* Si2GeO6 in C222, no. 21: GGA-PBE (remark: doubtful: it includes the strain energy of another functional's geometry) excess enthalpy over a mechanical mixture of P6222 SiO2 and P6222 GeO2 6.671 meV/atom